Computed values

1. (101) surface of α-cristobalite SiO2 with 4.9 Q³ silanols/nm², band of the O-H stretch of OH bonded to Hf (the higher in wavenumber of 2 such; one mode per cell) at the reacting site after the step O-HfCl2(OH)* + H2O → O-HfCl(OH)2* + HCl (earlier: HfCl4 binds at O-H and loses Cl as HCl, then H2O replaces the grafted group's Cl with OH, releasing HCl), in-plane cell area of 1.6 nm²: r2SCAN+rVV10 (remark: such values missed their lab check in r2SCAN+rVV10; the product may have lower forms) harmonic frequency ω 3939 cm⁻¹, anharmonicity-corrected wavenumber (Morse model) 3755 cm⁻¹, harmonic wavenumber after deuteration (H → D) 2873 cm⁻¹